DFT results

gaseous GeH2MeCl⁺, doublet, cation of: chloro(methyl)germane
functional: ωB97X-D3(BJ)
Hirshfeld spin population of the methyl group: 0.64
net Hirshfeld spin population at the Cl site: 0.12